r²SCAN + T-matrix and Boltzmann transport run on 4H-silicon carbide, Fe interstitial defect, 4H polytype, -2 charge state, free-carrier scattering neglected, directionally averaged (remark: this method missed its lab check on dopants that give free carriers; the defect's scattering is probably a little low) finished: lattice thermal conductivity at 300 K (1e17 defects/cm³) = 428 W/(m K), lattice thermal conductivity at 300 K (1e18 defects/cm³) = 418 W/(m K), lattice thermal conductivity at 300 K (1e19 defects/cm³) = 350 W/(m K), lattice thermal conductivity at 300 K (1e20 defects/cm³) = 194 W/(m K)
transition-state theory on optB88-vdW//r²SCAN+rVV10 run on bare Cu(111), reaction MoO2Cl2 → MoO2Cl* + Cl* at a full inhibitor layer of 3-hexyne (bound by hexyne → C6H9* + ½ H2; 2.7 per nm²), less one molecule per cell,, 1.48 nm² cell, gas at 10 Pa (remark: not checked against measurements; from a constrained structure, not a true saddle; the inhibitors move aside, over an unknown barrier; the product can fall back, so it assumes a further step that takes 1 s; with estimated vibrations) finished: log10 of the net rate per site in s⁻¹, ignoring competing reactions (250 °C) = 2.3, log10 of the net rate per site in s⁻¹, ignoring competing reactions (400 °C) = -1.0, log10 of the net rate per site in s⁻¹, ignoring competing reactions (550 °C) = -3.1
TASK run on an O vacancy near the interface of amorphous Al2O3 on amorphous InGa3Zn2O8, 0.4 Å into the amorphous Al2O3 from interface 2, at a site bonded to 2 Al + 1 Ga + 1 In (remark: one site in one model; one charge is only metastable; a nearby site is lower; a lower state of another sort isn't counted; includes a wider rearrangement of the stack; not converged with the cell's size; a lower structure may be missing; the same calculation in HSE06 missed its lab check) finished: transition level above valence band of amorphous InGa3Zn2O8 (+2/0) = 2.90 eV
rev-vdW-DF2 run on bond-breaking step N₂H₄* → NH₂NH* + hydrogen adatom on iridium (111) with a preadsorbed NH density of 3.9 nm⁻², slab cell with a surface area of 1.03 nm² (remark: this method missed its lab check on clean surfaces' barriers; the layer has a lower arrangement that the search missed; the search may have missed a lower arrangement of the layer) finished: activation barrier from the adsorbed reactant = 0.71 eV, reverse activation barrier from the separately adsorbed products = 0.62 eV, energy of the transition state less that on the clean surface, both relative to the gas = 0.51 eV
optB88-vdW on rev-vdW-DF2 geometries run on hydroxylated α-Al₂O₃(0001) (15.3 bridging OH/nm²), ordered monolayer of the silanetriol C18H40O3Si (O-H* + R-Si(OH)3 → O-Si(OH)2R* + H2O, R = octadecyl) (remark: this kind of calculation missed its lab check; the silanes aren't cross-linked) finished: packing density with the lowest energy per molecule (out of 3.41 and 5.11) = 3.41 molecules/nm²
r²SCAN on r²SCAN+rVV10 geometries run on bare RuAl(110), N atom (bonded to 2 C and Hf) of intact adsorbed HfCp(NMe2)3, coverage 1.00 per nm² (remark: partly dissociated, with a bond stretched by over 18%; at best metastable, as a reacted form is lower) finished: Bader charge of N (ground state) = -1.28 e
DFT-LDA run on polar orthorhombic (Pca2_1) HfO₂, Ta on 12.5% of cation sites, compensating cation vacancies on 3.12% of cation sites, stress-free, one SQS (Hf₂₇Ta₄O₆₄), homogeneous switching, polar layers become spacers and spacers become polar (remark: not checked against measurements) finished: switching barrier = 110.7 meV per formula unit, energy of the reversed state relative to the start, with the dopants left in place = -6.5 meV per formula unit, spontaneous polarization (half the charge switched along c) = 58.2 μC/cm²
r²SCAN+rVV10 run on BF₃ on clean C54-TiSi₂(001), molecular adsorption, coverage 0.64 nm⁻² (remark: not checked against measurements; the thin slab distorts; the surface is metastable, as it has a lower form) finished: adsorption energy (negative if bound) = -1.17 eV
rev-vdW-DF2 run on elementary step AlH(CH₃)₂I* + * → AlH(CH₃)I* + CH₃* on Al-terminated Al₃Ta(110) finished: Al-C distance in the transition state (breaking bond) = 2.62 Å, magnitude of the transition state's imaginary frequency (rigid slab) = 113 cm-1, net Bader charge on the adsorbate in the transition state = -1.53 e, zero-point correction to the forward barrier = 0.00 eV
r2SCAN meta-GGA run on low-density a-InGaZnO₄ (ρ = 4.75 g/cm³), Zn atom (bonded to 4 O; 2.69 Å from the defect) at an O vacancy holding one H (charge -1; as H on metal; the missing O was bonded to 2 In and 1 Ga; nearest metals Ga at 1.8 Å, In at 2.2 Å, Zn at 2.7 Å, Ga at 3.0 Å and In at 3.2 Å) (remark: not checked against measurements; a learned potential made the glass; it may ionize in a larger cell; metals trap two of the electrons, and in HSE06 such forms are almost never as stable as charge +1; without the cell's charged background, about 0.2 eV higher per unit of positive charge; with the core hole its sign may differ) finished: initial-state Zn 1s binding-energy shift (relative to its element's mean in the defect-free film) = -0.45 eV, initial-state Zn 1s binding-energy shift (relative to the same atom without the defect) = 0.19 eV
B2GP-PLYP-D3(BJ)//ωB97X-D3(BJ) run on unimolecular decomposition of GeOCl₂(g) to GeCl₂(g) and O(g) (remark: not checked against measurements) finished: bond dissociation energy at 0 K = 3.34 eV
PBE0-D3(BJ)/SMD//B3LYP-D4 run on the aqueous oxidation of the Si-H bond of Si(OSiH3)3-H (a cluster model of silicon's native oxide) by H2O2 with NH3, 3 further explicit waters, etchant at 1 mol/L, its parts already together, multistep oxidation (remark: this method missed its lab check) finished: Gibbs energy barrier at 25 °C (largest rise from the reactants or any minimum reached first) = 75.3 kJ/mol, log10 of the Eyring rate per bond in s⁻¹ (25 °C, 1 mol/L of preassociated etchant) = -0.4